* amorphous In-Ga-Zn oxide (In:Ga:Zn = 1:3:6), O atom (bonded to 1 Ga and 3 Zn; 3.33 Å from the defect) at an O vacancy holding one H (charge +1; as H on metal; the missing O was bonded to 1 Ga and 3 Zn; nearest metals Ga at 1.8 Å, Zn at 2.0 Å, Zn at 2.3 Å, Zn at 2.8 Å and Ga at 3.4 Å): HSE06 on r²SCAN geometries (remark: such values missed their lab check; a learned potential made the glass) quadrupole coupling C_Q of ¹⁷O -2.34 MHz